DFT results

Task: estimate the r2SCAN+rVV10 result for the 180° domain wall on (010) in polar orthorhombic (Pca21) ZrO2 (with the tetragonal pattern reversed and the polar layers shifted by half a cell, at -1% biaxial strain across the polar axis) (remark: not checked against measurements).
Answer: change in polarization across the wall, with oxygen staying in its cation tetrahedron 114.3 μC cm⁻² and dilatation normal to the domain wall 5 pm

Task: estimate the r2SCAN+rVV10 result for the (100) 180° DW in polar Pca21-phase Hf₀.₅Zr₀.₅O₂ (with the tetragonal pattern kept and the polar layers in register, cations ordered in planes that alternate along c, at -2% biaxial strain across the polar axis) (remark: not checked against measurements).
Answer: change in polarization across the wall, with oxygen staying in its cation tetrahedron 120.7 μC cm⁻² and dilatation normal to the domain wall 0 pm

Task: estimate the r2SCAN+rVV10 result for R3c LiTaO₃ with a 180° domain wall on (101̄0) (the X wall) (remark: not checked against measurements).
Answer: ΔP between the adjacent domains 121.4 μC cm⁻², dilatation normal to the domain wall 1 pm and largest Bloch-like polar displacement in the wall 0.000 Å

Q: What does PBEsol give for the (110) 180° DW in polar Pca21-phase HfO₂ (a twin that exchanges a and b, by the operation (b,-a,-c)) (remark: not checked against measurements)?
A: The change in polarization across the wall, with oxygen staying in its cation tetrahedron is 108.7 μC cm⁻².